DFT results

Task: estimate the PET-OMat-S (machine-learned potential) result for KHSe3 [#2] (remark: doubtful: it relaxed to a cell whose proportions differ from the given one's by over 8%).
Answer: wavenumber of the lowest-lying optical phonon at the Brillouin zone centre (negative if imaginary) 15.67 1/cm

Q: What does PET-OMat-S (machine-learned potential) give for Sc5Pt4Sn intermetallic [#123]?
A: The wavenumber of the lowest-lying optical phonon at the Brillouin zone centre (negative if imaginary) is 32.78 1/cm.

Q: What does PET-MAD-S 1.6 (machine-learned potential) give for Sc6Zn5Sn [Cmmm]?
A: The wavenumber of the lowest-lying optical phonon at the Brillouin zone centre (negative if imaginary) is 53.31 1/cm.

Q: What does PBEsol give for TaRh4Al5 intermetallic [#123]?
A: The wavenumber of the lowest-lying optical phonon at the Brillouin zone centre (negative if imaginary) is 71.79 1/cm.

Task: estimate the MACE-MPA-0 (machine-learned potential) result for vanadium silicide (V5Si) [#65].
Answer: wavenumber of the lowest-lying optical phonon at the Brillouin zone centre (negative if imaginary) 119.4 1/cm

Task: estimate the PET-OMat-S (machine-learned potential) result for MgZrNi2Bi2 [I-42d].
Answer: wavenumber of the lowest-lying optical phonon at the Brillouin zone centre (negative if imaginary) 70.84 1/cm

Q: What does PET-OMAD-S (machine-learned potential) give for Ca2PdAl3 intermetallic [#194]?
A: The wavenumber of the lowest-lying optical phonon at the Brillouin zone centre (negative if imaginary) is 103.9 1/cm.

Task: estimate the PBEsol result for Ba3Pd2Zn4 intermetallic [#12].
Answer: wavenumber of the lowest-lying optical phonon at the Brillouin zone centre (negative if imaginary) 46.24 1/cm

Task: estimate the MACE-MPA-0 (machine-learned potential) result for CaHgO2 [P63/mmc].
Answer: wavenumber of the lowest-lying optical phonon at the Brillouin zone centre (negative if imaginary) 21.44 1/cm

Task: estimate the PBEsol result for AgAuCuSn [P3m1].
Answer: wavenumber of the lowest-lying optical phonon at the Brillouin zone centre (negative if imaginary) 91.85 1/cm

Q: What does PET-OMat-S (machine-learned potential) give for MgSc4Ag intermetallic [#123]?
A: The wavenumber of the lowest-lying optical phonon at the Brillouin zone centre (negative if imaginary) is 86.88 1/cm.

Q: What does PBEsol give for CdHg4Se4Te [#119]?
A: The wavenumber of the lowest-lying optical phonon at the Brillouin zone centre (negative if imaginary) is 14.85 1/cm.